Relaxed structures from a DFT study of CCHCHCC adsorbed on Ir(100)

They can include metastable forms and reference structures, such as a clean host or a free molecule. Learned potentials proposed many of the starting structures, and made any amorphous part.

A slab (C5H2Ir80), relaxed in rev-vdW-DF2 with the first 48 atoms held:
87
Lattice="10.9144 0 0 0 10.9144 0 0 0 25" pbc="T T F"
Ir 0 0 6
Ir 2.729 0 6
Ir 5.457 0 6
Ir 8.186 0 6
Ir 0 2.729 6
Ir 2.729 2.729 6
Ir 5.457 2.729 6
Ir 8.186 2.729 6
Ir 0 5.457 6
Ir 2.729 5.457 6
Ir 5.457 5.457 6
Ir 8.186 5.457 6
Ir 0 8.186 6
Ir 2.729 8.186 6
Ir 5.457 8.186 6
Ir 8.186 8.186 6
Ir 1.364 1.364 7.929
Ir 4.093 1.364 7.929
Ir 6.822 1.364 7.929
Ir 9.55 1.364 7.929
Ir 1.364 4.093 7.929
Ir 4.093 4.093 7.929
Ir 6.822 4.093 7.929
Ir 9.55 4.093 7.929
Ir 1.364 6.822 7.929
Ir 4.093 6.822 7.929
Ir 6.822 6.822 7.929
Ir 9.55 6.822 7.929
Ir 1.364 9.55 7.929
Ir 4.093 9.55 7.929
Ir 6.822 9.55 7.929
Ir 9.55 9.55 7.929
Ir 0 0 9.859
Ir 2.729 0 9.859
Ir 5.457 0 9.859
Ir 8.186 0 9.859
Ir 0 2.729 9.859
Ir 2.729 2.729 9.859
Ir 5.457 2.729 9.859
Ir 8.186 2.729 9.859
Ir 0 5.457 9.859
Ir 2.729 5.457 9.859
Ir 5.457 5.457 9.859
Ir 8.186 5.457 9.859
Ir 0 8.186 9.859
Ir 2.729 8.186 9.859
Ir 5.457 8.186 9.859
Ir 8.186 8.186 9.859
Ir 1.364 1.375 11.79
Ir 4.099 1.374 11.813
Ir 6.822 1.366 11.822
Ir 9.544 1.374 11.813
Ir 1.364 4.105 11.811
Ir 4.1 4.1 11.804
Ir 6.822 4.089 11.813
Ir 9.543 4.1 11.804
Ir 1.364 6.809 11.822
Ir 4.1 6.813 11.806
Ir 6.822 6.824 11.813
Ir 9.543 6.813 11.806
Ir 1.364 9.54 11.816
Ir 4.089 9.535 11.829
Ir 6.822 9.546 11.828
Ir 9.554 9.535 11.829
Ir 5.462 -0.001 13.634
Ir 8.182 -0.001 13.634
Ir 5.457 2.736 13.638
Ir 8.187 2.736 13.638
Ir 2.746 5.447 13.636
Ir 10.897 5.447 13.636
Ir 5.461 5.453 13.636
Ir 8.182 5.453 13.636
Ir 5.451 8.174 13.641
Ir 8.192 8.174 13.641
Ir 2.754 0.006 13.67
Ir 10.889 0.006 13.67
Ir 2.738 2.743 13.736
Ir 10.906 2.742 13.737
Ir 2.753 8.174 13.761
Ir 10.89 8.174 13.761
C 1.365 1.817 14.858
C 1.364 8.561 15.062
C 1.366 0.456 15.23
C 1.363 9.213 16.337
C 1.363 10.58 16.432
H 1.361 8.586 17.234
H 1.361 0.16 17.406

A slab (C5H2Ir80), relaxed in rev-vdW-DF2 with the first 48 atoms held:
87
Lattice="10.9144 0 0 0 10.9144 0 0 0 25" pbc="T T F"
Ir 0 0 6
Ir 2.729 0 6
Ir 5.457 0 6
Ir 8.186 0 6
Ir 0 2.729 6
Ir 2.729 2.729 6
Ir 5.457 2.729 6
Ir 8.186 2.729 6
Ir 0 5.457 6
Ir 2.729 5.457 6
Ir 5.457 5.457 6
Ir 8.186 5.457 6
Ir 0 8.186 6
Ir 2.729 8.186 6
Ir 5.457 8.186 6
Ir 8.186 8.186 6
Ir 1.364 1.364 7.929
Ir 4.093 1.364 7.929
Ir 6.822 1.364 7.929
Ir 9.55 1.364 7.929
Ir 1.364 4.093 7.929
Ir 4.093 4.093 7.929
Ir 6.822 4.093 7.929
Ir 9.55 4.093 7.929
Ir 1.364 6.822 7.929
Ir 4.093 6.822 7.929
Ir 6.822 6.822 7.929
Ir 9.55 6.822 7.929
Ir 1.364 9.55 7.929
Ir 4.093 9.55 7.929
Ir 6.822 9.55 7.929
Ir 9.55 9.55 7.929
Ir 0 0 9.859
Ir 2.729 0 9.859
Ir 5.457 0 9.859
Ir 8.186 0 9.859
Ir 0 2.729 9.859
Ir 2.729 2.729 9.859
Ir 5.457 2.729 9.859
Ir 8.186 2.729 9.859
Ir 0 5.457 9.859
Ir 2.729 5.457 9.859
Ir 5.457 5.457 9.859
Ir 8.186 5.457 9.859
Ir 0 8.186 9.859
Ir 2.729 8.186 9.859
Ir 5.457 8.186 9.859
Ir 8.186 8.186 9.859
Ir 6.801 1.335 11.838
Ir 1.338 1.393 11.774
Ir 4.084 1.365 11.821
Ir 9.537 1.364 11.803
Ir 1.363 4.101 11.796
Ir 4.093 4.084 11.81
Ir 6.836 4.069 11.79
Ir 9.556 4.098 11.809
Ir 1.391 6.83 11.836
Ir 4.1 6.821 11.821
Ir 6.838 6.802 11.812
Ir 9.577 6.817 11.819
Ir 4.09 9.547 11.821
Ir 6.825 9.533 11.821
Ir 9.564 9.546 11.813
Ir 1.366 9.557 11.804
Ir 10.895 0.023 13.624
Ir 5.464 2.721 13.638
Ir 8.187 2.722 13.631
Ir 10.907 2.739 13.629
Ir 2.707 2.751 13.626
Ir 8.199 5.438 13.634
Ir 0.016 5.456 13.638
Ir 0.037 8.199 13.644
Ir 8.248 8.174 13.629
Ir 8.193 10.909 13.639
Ir 2.631 0.122 13.695
Ir 5.509 5.389 13.734
Ir 5.634 8.149 13.732
Ir 5.457 10.871 13.737
Ir 2.707 5.47 13.751
Ir 2.748 8.318 13.938
C 4.134 6.169 14.895
C 3.515 9.931 14.947
C 4.155 7.542 15.212
C 4.703 9.829 15.726
C 5.107 8.425 15.84
H 4.994 10.584 16.462
H 5.85 8.078 16.562

A slab (C5H2Ir80), relaxed in rev-vdW-DF2 with the first 48 atoms held:
87
Lattice="10.9144 0 0 0 10.9144 0 0 0 25" pbc="T T F"
Ir 0 0 6
Ir 2.729 0 6
Ir 5.457 0 6
Ir 8.186 0 6
Ir 0 2.729 6
Ir 2.729 2.729 6
Ir 5.457 2.729 6
Ir 8.186 2.729 6
Ir 0 5.457 6
Ir 2.729 5.457 6
Ir 5.457 5.457 6
Ir 8.186 5.457 6
Ir 0 8.186 6
Ir 2.729 8.186 6
Ir 5.457 8.186 6
Ir 8.186 8.186 6
Ir 1.364 1.364 7.929
Ir 4.093 1.364 7.929
Ir 6.822 1.364 7.929
Ir 9.55 1.364 7.929
Ir 1.364 4.093 7.929
Ir 4.093 4.093 7.929
Ir 6.822 4.093 7.929
Ir 9.55 4.093 7.929
Ir 1.364 6.822 7.929
Ir 4.093 6.822 7.929
Ir 6.822 6.822 7.929
Ir 9.55 6.822 7.929
Ir 1.364 9.55 7.929
Ir 4.093 9.55 7.929
Ir 6.822 9.55 7.929
Ir 9.55 9.55 7.929
Ir 0 0 9.859
Ir 2.729 0 9.859
Ir 5.457 0 9.859
Ir 8.186 0 9.859
Ir 0 2.729 9.859
Ir 2.729 2.729 9.859
Ir 5.457 2.729 9.859
Ir 8.186 2.729 9.859
Ir 0 5.457 9.859
Ir 2.729 5.457 9.859
Ir 5.457 5.457 9.859
Ir 8.186 5.457 9.859
Ir 0 8.186 9.859
Ir 2.729 8.186 9.859
Ir 5.457 8.186 9.859
Ir 8.186 8.186 9.859
Ir 1.379 1.383 11.838
Ir 4.096 1.357 11.835
Ir 6.826 1.358 11.803
Ir 9.554 1.364 11.809
Ir 1.361 4.092 11.814
Ir 4.095 4.078 11.83
Ir 6.813 4.077 11.82
Ir 9.538 4.09 11.808
Ir 1.356 6.827 11.815
Ir 4.089 6.813 11.808
Ir 6.819 6.824 11.808
Ir 9.541 6.827 11.813
Ir 9.551 9.548 11.809
Ir 1.356 9.559 11.798
Ir 4.091 9.556 11.809
Ir 6.83 9.556 11.794
Ir 8.188 2.717 13.636
Ir 10.886 2.731 13.639
Ir 8.185 5.46 13.628
Ir 10.867 5.459 13.627
Ir 8.18 8.194 13.634
Ir 10.912 8.195 13.636
Ir 2.718 10.886 13.641
Ir 5.479 10.883 13.632
Ir 8.192 10.907 13.632
Ir 10.911 10.91 13.635
Ir 5.539 5.449 13.718
Ir 2.581 5.456 13.726
Ir 2.714 8.197 13.744
Ir 5.472 8.193 13.74
Ir 2.63 2.713 13.796
Ir 5.548 2.708 13.766
C 4.105 7.277 14.841
C 4.213 2.915 15.046
C 4.159 5.886 15.15
C 3.267 3.592 15.832
C 3.172 5.061 15.799
H 2.496 5.524 16.525
H 2.746 3.071 16.641

A slab (C5H2Ir80), relaxed in rev-vdW-DF2 with the first 48 atoms held:
87
Lattice="10.9144 0 0 0 10.9144 0 0 0 25" pbc="T T F"
Ir 0 0 6
Ir 2.729 0 6
Ir 5.457 0 6
Ir 8.186 0 6
Ir 0 2.729 6
Ir 2.729 2.729 6
Ir 5.457 2.729 6
Ir 8.186 2.729 6
Ir 0 5.457 6
Ir 2.729 5.457 6
Ir 5.457 5.457 6
Ir 8.186 5.457 6
Ir 0 8.186 6
Ir 2.729 8.186 6
Ir 5.457 8.186 6
Ir 8.186 8.186 6
Ir 1.364 1.364 7.929
Ir 4.093 1.364 7.929
Ir 6.822 1.364 7.929
Ir 9.55 1.364 7.929
Ir 1.364 4.093 7.929
Ir 4.093 4.093 7.929
Ir 6.822 4.093 7.929
Ir 9.55 4.093 7.929
Ir 1.364 6.822 7.929
Ir 4.093 6.822 7.929
Ir 6.822 6.822 7.929
Ir 9.55 6.822 7.929
Ir 1.364 9.55 7.929
Ir 4.093 9.55 7.929
Ir 6.822 9.55 7.929
Ir 9.55 9.55 7.929
Ir 0 0 9.859
Ir 2.729 0 9.859
Ir 5.457 0 9.859
Ir 8.186 0 9.859
Ir 0 2.729 9.859
Ir 2.729 2.729 9.859
Ir 5.457 2.729 9.859
Ir 8.186 2.729 9.859
Ir 0 5.457 9.859
Ir 2.729 5.457 9.859
Ir 5.457 5.457 9.859
Ir 8.186 5.457 9.859
Ir 0 8.186 9.859
Ir 2.729 8.186 9.859
Ir 5.457 8.186 9.859
Ir 8.186 8.186 9.859
Ir 1.364 1.371 11.814
Ir 4.085 1.357 11.815
Ir 6.821 1.355 11.835
Ir 9.545 1.373 11.819
Ir 1.369 4.096 11.819
Ir 4.105 4.094 11.831
Ir 6.818 4.087 11.813
Ir 9.547 4.109 11.818
Ir 1.37 6.814 11.814
Ir 4.093 6.822 11.808
Ir 6.819 6.83 11.813
Ir 9.56 6.831 11.795
Ir 1.367 9.547 11.802
Ir 4.086 9.54 11.805
Ir 6.816 9.548 11.817
Ir 9.549 9.548 11.799
Ir 0.003 2.731 13.634
Ir 2.72 2.726 13.636
Ir 0.006 5.467 13.634
Ir 2.733 5.462 13.641
Ir 0.004 8.193 13.63
Ir 2.724 8.18 13.634
Ir 5.449 8.19 13.638
Ir 8.197 8.197 13.631
Ir 2.695 10.898 13.633
Ir 8.219 10.894 13.635
Ir 10.912 10.912 13.629
Ir 8.228 2.718 13.704
Ir 5.453 5.447 13.737
Ir 8.229 5.504 13.736
Ir 5.433 10.846 13.737
Ir 5.42 2.686 13.86
C 6.889 4.669 14.885
C 5.534 1.18 15.171
C 6.818 3.321 15.28
C 6.136 1.382 16.441
C 6.865 2.547 16.491
H 6.125 0.626 17.228
H 7.492 2.848 17.333

A slab (C5H2Ir80), relaxed in rev-vdW-DF2 with the first 48 atoms held:
87
Lattice="10.9144 0 0 0 10.9144 0 0 0 25" pbc="T T F"
Ir 0 0 6
Ir 2.729 0 6
Ir 5.457 0 6
Ir 8.186 0 6
Ir 0 2.729 6
Ir 2.729 2.729 6
Ir 5.457 2.729 6
Ir 8.186 2.729 6
Ir 0 5.457 6
Ir 2.729 5.457 6
Ir 5.457 5.457 6
Ir 8.186 5.457 6
Ir 0 8.186 6
Ir 2.729 8.186 6
Ir 5.457 8.186 6
Ir 8.186 8.186 6
Ir 1.364 1.364 7.929
Ir 4.093 1.364 7.929
Ir 6.822 1.364 7.929
Ir 9.55 1.364 7.929
Ir 1.364 4.093 7.929
Ir 4.093 4.093 7.929
Ir 6.822 4.093 7.929
Ir 9.55 4.093 7.929
Ir 1.364 6.822 7.929
Ir 4.093 6.822 7.929
Ir 6.822 6.822 7.929
Ir 9.55 6.822 7.929
Ir 1.364 9.55 7.929
Ir 4.093 9.55 7.929
Ir 6.822 9.55 7.929
Ir 9.55 9.55 7.929
Ir 0 0 9.859
Ir 2.729 0 9.859
Ir 5.457 0 9.859
Ir 8.186 0 9.859
Ir 0 2.729 9.859
Ir 2.729 2.729 9.859
Ir 5.457 2.729 9.859
Ir 8.186 2.729 9.859
Ir 0 5.457 9.859
Ir 2.729 5.457 9.859
Ir 5.457 5.457 9.859
Ir 8.186 5.457 9.859
Ir 0 8.186 9.859
Ir 2.729 8.186 9.859
Ir 5.457 8.186 9.859
Ir 8.186 8.186 9.859
Ir 1.364 1.37 11.823
Ir 4.087 1.367 11.824
Ir 6.804 1.382 11.792
Ir 9.555 1.369 11.766
Ir 1.359 4.088 11.829
Ir 4.089 4.101 11.822
Ir 6.823 4.095 11.829
Ir 9.555 4.093 11.823
Ir 1.372 6.818 11.822
Ir 4.106 6.834 11.838
Ir 6.823 6.816 11.827
Ir 9.553 6.816 11.824
Ir 6.809 9.538 11.764
Ir 9.568 9.533 11.792
Ir 1.366 9.551 11.828
Ir 4.087 9.551 11.827
Ir 2.719 0.004 13.64
Ir 8.205 0.02 13.622
Ir 2.725 2.733 13.646
Ir 5.452 2.736 13.636
Ir 8.19 5.448 13.64
Ir 0.004 5.454 13.646
Ir 2.727 5.456 13.647
Ir 5.455 5.453 13.648
Ir 0.007 8.181 13.636
Ir 2.725 8.184 13.648
Ir 5.459 0.013 13.68
Ir 10.91 0.011 13.68
Ir 8.197 2.724 13.679
Ir 10.88 2.695 13.716
Ir 5.476 8.205 13.742
Ir 8.199 8.188 13.682
C 9.49 1.301 14.77
C 6.738 9.459 14.803
C 7.592 10.32 15.455
C 9.207 1.018 16.17
C 8.252 0.063 16.515
H 9.75 1.556 16.954
H 8.024 10.746 17.557
